monoclinic Ba$_{2}$Bi$_{2}$OSe$_{4}$ (P2$_{1}$/m) by DFT (r2SCAN) => magnetic moment 0.00 μB/atom
monoclinic Cu$_{2}$GeSb$_{2}$S$_{6}$ (Cm) by r2SCAN+rVV10 => magnetic moment 0.00 μB/atom
rhombohedral Na$_{3}$FeMo$_{2}$O$_{9}$ (R3m) by r2SCAN+U => magnetic moment 0.00 μB/atom
SrGePN3 (C2) by DFT (r2SCAN) => magnetic moment 0.00 μB/atom
orthorhombic CaCuO$_{2}$ (Cmmm) by hybrid DFT (HSE06) => magnetic moment 0.00 μB/atom
monoclinic Ti$_{2}$TcO$_{6}$ (P2$_{1}$/c) by DFT (r2SCAN) => magnetic moment 0.00 μB/atom
monoclinic CoAgSnGe$_{2}$ (P2$_{1}$) by DFT (r2SCAN) => magnetic moment 0.06 μB/atom
rhombohedral Fe$_{6}$Cu$_{2}$Al (R$\bar{3}$) by DFT (r2SCAN) => magnetic moment 1.66 μB/atom